Calculated properties

Formula  Symmetry  Method  V/N [A^3/atom]
Rb2MnPdF6  P4/mmm  r2SCAN+U  15.6
tetragonal MgTb2Ge2  P4/mbm  GGA-PBE  22.7
triclinic RuPdF7  P-1  r2SCAN+rVV10  12.8
cubic ULiRb2H6  Fm-3m  r²SCAN  17.4
monoclinic VDy2O5  P21/c  r2SCAN+U  13.4
triclinic Ga7Dy2Ge5  P1  GGA-PBEsol  22.1
hexagonal NaH3F4  P6322  r2SCAN+rVV10  10.8
cubic InNi4Ce  F-43m  r²SCAN  14.5
cubic NbTl3Te4  I-43m  r2SCAN+rVV10  35.4
orthorhombic BiCuCs2  Cmcm  GGA-PBE  44.1
Hf2Ta3C4N  I4/mmm  r²SCAN  11.5
orthorhombic MnBaN3  Pbcm  r²SCAN  15.7